First-principles data

| compound | symmetry | case | theory | remark | result |
|---|---|---|---|---|---|
| CoCuNiSn intermetallic | F-43m, cubic | - | DFT-PBEsol | - | lowest zone-center optical phonon frequency (negative if imaginary) 158.9 cm⁻¹ |
| PbCuOF | P4/nmm, tetragonal | - | SevenNet-0 (machine-learned potential) | without LO-TO splitting | ω_max(Γ) 274 cm⁻¹ |
| HfTiV4H8 (hafnium titanium vanadium hydride) | I-4, tetragonal | P = 8 GPa | DFT (r2SCAN) | - | unit-cell edge length a 5.221 angstrom; unit-cell parameter c 7.673 angstrom; density ρ 6.957 g/cm^3; average nearest-neighbour interatomic distance 1.794 angstrom; minimum distance from Hf to its nearest neighbors 1.989 angstrom; longest Hf–X distance (X = first-shell neighbor) 2.008 angstrom |
| InGa2P3 | I-4m2 | -2.4% uniaxial strain along [100] | DFT-PBEsol | - | hole eff. mass (directional harmonic avg.) 0.189 m₀; strain energy per atom 4.759 meV per atom; uniaxial normal stress (compression negative) -2.950 GPa |